First-principles data

Sc2SiTe5 [P-1], no spin by r2SCAN+rVV10 → volume 31 Å³ per atom